{"formula": "hexagonal ScW4C5", "sg": "P6_3/mmc", "case": "(0001) surface", "xc": "DFT (r2SCAN)", "surface energy [J/m2]": 3.59}